DFT results

r2SCAN run on Rb₂PuO₅ (No. 123) finished: J_s = 0.14 T, DOS spin polarization at E_F = -100 %